Calculated properties

According to rev-vdW-DF2, the surface reaction CH<sub>3</sub>OH(ads) → CH<sub>2</sub>OH(ads) + H(ads) on Cp-covered Rh(111) (1.9 Cp nm⁻²) (periodic surface cell of 1.57 square nanometres) (remark: this method missed its lab check on clean surfaces' barriers) has an E<sub>a</sub> from the adsorbed reactant of 0.65 eV and a reverse barrier height, E<sub>b</sub>,rev, from products at infinite separation on the surface of 0.75 eV.
According to optB88-vdW//rev-vdW-DF2, the dissociation of adsorbed IrH(CO)<sub>4</sub> into adsorbed Ir(CO)<sub>4</sub> and H on O-precovered Ir(111) (7.8 O atoms per nm²) (periodic surface cell of 1.03 square nanometres) (remark: the same calculation in rev-vdW-DF2 missed its lab check on clean surfaces' barriers; the layer rearranges into a higher form than its reference, and a lower one may exist; an adsorbed state may be short-lived) has an E<sub>a</sub> from the adsorbed reactant of 0.03 eV.
At the r2SCAN+rVV10//rev-vdW-DF2 level, CH<sub>3</sub>CH<sub>2</sub>OH(a) → CH<sub>2</sub>CH<sub>2</sub>OH(a) + H(a) on Ru(0001) precovered with 0.6 p-cymene/nm² (1.59 nm² cell, cymene: p-cymene) (remark: the same calculation in rev-vdW-DF2 missed its lab check on clean surfaces' barriers) shows an E<sub>a</sub> from the adsorbed reactant of 0.66 eV and a reverse barrier height, E<sub>b</sub>,rev, from products at infinite separation on the surface of 0.86 eV.
At the r2SCAN+rVV10//rev-vdW-DF2 level, the reaction Mo(C<sub>6</sub>H<sub>6</sub>)(CO)<sub>3</sub>* → Mo(cyclo[CCHCHCHCHCH])(CO)<sub>3</sub>* + H* on Mo(110) precovered with 1.7 C<sub>6</sub>H<sub>6</sub> per nm² (periodic surface cell of 1.75 square nanometres) (remark: the same calculation in rev-vdW-DF2 missed its lab check on clean surfaces' barriers; the barrier may be too high, as the path starts above the reactants' lowest state) shows an E<sub>a</sub> from the adsorbed reactant of 2.30 eV and a saddle-point energy with respect to the gaseous reactant of -3.67 eV.